DFT results

Calculations on neutral Ta on the Si site (site 7 of 7) in TaSi$_{7}$C$_{8}$ (Cm) (supercell size: 32 atoms) with GGA-PBEsol yield an electronic density of states near the Fermi level (within about 0.4 eV) of 0.248 states/eV per atom.
With r²SCAN+SOC, we obtain for VNi (Pnma) an electronic density of states near the Fermi level (within about 0.4 eV) of 0.966 states/eV per atom.
With r²SCAN+SOC, we obtain for a neutral Al-on-Ag antisite in Ta2AgAl3 (P63/mmc) (36-atom cell) an electronic density of states near the Fermi level (within about 0.4 eV) of 0.268 states/eV per atom.
Calculations on an Al substitutional on In (11-fold site) in ZrPtIn$_{5}$ (P4/mmm) (1 of 20 replaced) with r²SCAN+SOC yield an electronic density of states near the Fermi level (within about 0.4 eV) of 0.407 states/eV per atom.
With HSE, we obtain for the neutral B interstitial in Zr$_{5}$NbC$_{6}$ (C2/m) (supercell size: 36 atoms) an electronic density of states near the Fermi level (within about 0.4 eV) of 0.172 states/eV per atom.
Calculations on an In substitutional on Si in CaIrAl$_{4}$Si$_{2}$ (P4/mmm) (1 of 8 replaced) with DFT-LDA yield an electronic density of states near the Fermi level (within about 0.4 eV) of 0.233 states/eV per atom.
With GGA-PBEsol, we obtain for Zn substituting for Al (site 4 of 6) in Ru2NiAgAl6 (C2) (1 in 18) an electronic density of states near the Fermi level (within about 0.4 eV) of 0.241 states/eV per atom.
With r²SCAN, we obtain for an Al substitutional on Cu in Ba$_{2}$CuO$_{3}$ (Immm) (1 of 5 replaced) (remark: doubtful: the average over energy may be far from the value at the Fermi level itself, and can even change the other way) an electronic density of states near the Fermi level (within about 0.4 eV) of 0.111 states/eV per atom.